{"formula": "a single Mo adatom on Cu(100) under 3% of biaxial tension", "xc": "GGA-PBEsol", "remark": "the same calculation in r2SCAN+rVV10 missed its lab check on metal adatoms", "Ead, free-atom reference (negative for exothermic adsorption) [eV]": -3.225}